* Ti(NH$_{2}$OH)(H$_{2}$O)$_{5}$³⁺ (aq), octahedral, doublet, ligand bound by 1 O on N, protonated at amine N; ligand, in any protonation state: hydroxylamine: B3LYP-D4/C-PCM with no outer waters bond length from Ti to the ligand's O on N 1.918 Å, shortest Ti–O$_{w}$ bond distance 2.059 Å, longest Ti–OH2 bond length 2.116 Å